DFT results

Q: What does HISS+SOC give for K2YBiS4 [P2/m]?
A: The lowest optical phonon at the zone centre (negative if imaginary) is -27.45 cm⁻¹.